DFT results

We ran DFT (PBEsol) on a (010) film of Sr2CuGe2 (about 9 Å thick (on the ordered crystal's own axes), with Na for the outermost Sr) and found that its density of states within about 0.2 eV of the Fermi energy is 0.429 states/eV per atom.
We ran r2SCAN+SOC on tetragonal Sc₃GeN(100) surface (space group P4/mbm) (t_film = 12.2 Å) and found that its density of states within about 0.2 eV of the Fermi energy is 0.886 states/eV per atom.
When a film, in (100) orientation, of SrMg₂Ag₄ (ca. 11 Å thick, in the ordered crystal's own setting, outermost Ag sites occupied by Zn) is calculated with DFT (PBEsol), the density of states within about 0.2 eV of the Fermi energy is 0.381 states/eV per atom.
When trigonal Nb₄W₂Mo₃ (space group P3̄m1) is calculated with hybrid DFT (HSE06), the density of states within about 0.2 eV of the Fermi energy is 0.456 states/eV per atom.
When orthorhombic HfNb₃CN₂(100) surface (space group Imm2) (t_film = 11.0 Å) is calculated with r2SCAN+rVV10, the density of states within about 0.2 eV of the Fermi energy is 0.466 states/eV per atom.
When MnP-type nickel monosilicide(001) surface (t_film = 8.3 Å) is calculated with hybrid DFT (HSE06), the density of states within about 0.2 eV of the Fermi energy is 0.295 states/eV per atom.
When a film, in (101̄1) orientation, of VSn (approx. thickness 8 Å, Ge instead of the outermost Sn) is calculated with DFT (r2SCAN) (remark: doubtful), the density of states within about 0.2 eV of the Fermi energy is 0.647 states/eV per atom, the spin polarization near the Fermi level is 18.60 % and the largest local spin magnetic moment μ_spin is 2.342 μB.
We ran hybrid DFT (HSE06) on trigonal Ni₂In₃(112̄0) surface (space group P3̄m1) (t_film = 4.4 Å) (remark: doubtful) and found that its density of states within about 0.2 eV of the Fermi energy is 0.370 states/eV per atom.